First-principles data

* LiH4IO6·H2O (P-1), hole-type charge carriers: HSE06 with spin–orbit coupling Seebeck coefficient at 600 K (doping 1e+18 per cm³) 756 μV/K, Seebeck coefficient at 600 K (doping 1e+19 per cm³) 557 μV/K, Seebeck coefficient at 600 K (doping 1e+20 per cm³) 360 μV/K, Seebeck coefficient at 600 K (doping 1e+21 per cm³) 166 μV/K
* NbInCa2O6 (P2_1/c): r²SCAN electron Frohlich coupling 2.65, electron polaron binding 197 meV, electron polaron mass 1.7 m_e, mean longitudinal polar phonon 72 meV
* FeSeS (Pmn2_1): r²SCAN (remark: without LO-TO splitting) highest zone-center phonon 389 cm⁻¹
* YAg2InO4 (P-3m1), at 600 K: r²SCAN lattice thermal conductivity within one 100 nm grain (a) 3.8 W/(m K), lattice thermal conductivity within one 100 nm grain (b) 3.8 W/(m K), lattice thermal conductivity within one 100 nm grain (c) 4.8 W/(m K)
* C7H7CoNO6 (C2/c): r2SCAN+rVV10 mean on site force constant (N) 624 N/m, mean on site force constant (H) 249 N/m, mean on site force constant (Co) 172 N/m, mean on site force constant (C) 819 N/m, mean on site force constant (O) 467 N/m
* ZnCaSrSbAs (Cmc2_1): r2SCAN+rVV10 formation energy -1.11 eV per atom
* KCu(CO3)F (Pmc21): r²SCAN rms displacement along one axis at 0 K (K) 0.060 Å, rms displacement along one axis at 0 K (Cu) 0.043 Å, rms displacement along one axis at 0 K (C) 0.054 Å, rms displacement along one axis at 0 K (O) 0.064 Å, rms displacement along one axis at 0 K (F) 0.073 Å
* Mo2Rb3Br9 (P6_3/mmc): r2SCAN+U+rVV10 mean on site force constant (Rb) 16 N/m, mean on site force constant (Mo) 216 N/m, mean on site force constant (Br) 68 N/m
* CdAs2 (I4_122), conduction-band electrons: r2SCAN with spin–orbit coupling (remark: The undoped crystal's own electrons and holes change the coefficient by 10 μV/K or more up to 10¹⁸ per cm³ at 900 K, and the second set's often at heavier doping and lower temperature too. Those values hang on the gap, and on giving electrons and holes the same relaxation time. r2SCAN usually makes a gap too narrow. HSE06 gives these bands a gap of 0.93 eV) highest power factor over relaxation time (with a coefficient of at least 100 microvolt per K, 300 K) 4.8 ×10¹⁰ W/(m K² s)
* WO3 (P2_12_12_1), temperature: 600 K: r²SCAN lattice thermal conductivity within one 100 nm grain (a) 4.0 W/(m K), lattice thermal conductivity within one 100 nm grain (b) 4.8 W/(m K), lattice thermal conductivity within one 100 nm grain (c) 2.7 W/(m K)
* Ba7GeB6O18 (R-3), temperature: 300 K: r²SCAN frequency below which heat is carried (50%) 39 cm-1, frequency below which heat is carried (90%) 131 cm-1
* PtAg3F7 (Cm): r²SCAN refractive indices for light polarised (along b) 1.878, refractive indices for light polarised (at θ = 69° from z and φ = 180° from x) 1.887, refractive indices for light polarised (at θ = 21° from z and φ = 0° from x) 1.973